Computed values

We ran r2SCAN with semicore states on an In atom (bonded to 6 O at 2.14 to 2.32 Å) in amorphous In-Ga-O with In:Ga = 2:1 (quenched, defect-free, sample ID 5) (remark: such values missed their lab check, which had only other elements; a learned potential made the glass; the sign means little, as η is near 1) and found that its ¹¹⁵In C_Q is -99 MHz.
When an In atom (bonded to 6 O; 3.56 Å from the defect) at an O vacancy (charge +2; the missing O was bonded to 3 In; nearest metals In at 2.3 Å, In at 2.3 Å, In at 2.6 Å, In at 3.0 Å and In at 3.5 Å) in In$_2$O$_3$ with an amorphous structure is calculated with DFT-r2SCAN (remark: such values missed their lab check, which had only other elements; a learned potential made the glass; includes a lasting rearrangement of the glass), the ¹¹⁵In C_Q is 179 MHz and the EFG asymmetry parameter η is 0.79.